Computed values

In₃Ga₂Te₅ in C2/m was studied in DFT-PBEsol, where its lowest zone-center optical phonon frequency (negative if imaginary) equals 35.83 cm-1. PuCl3 in P63/m was studied in DFT-PBEsol (remark: doubtful), where its density of states N(E) averaged over approximately EF ± 0.4 eV equals 1.759 states/eV per atom and its spin polarization ratio near the Fermi energy equals 100 %. Ga substituting for Si (site 2 of 2) in BaSi2 in C2/m (1 in 16) was studied in DFT-HSE06, where its substitutional energy equals -0.44 eV. Within DFT-HSE06, Fr₂ThI₆(10-10) in P-3m1 (21.8-Å-thick slab) is found to have a conduction band minimum below the vacuum level of 2.09 eV.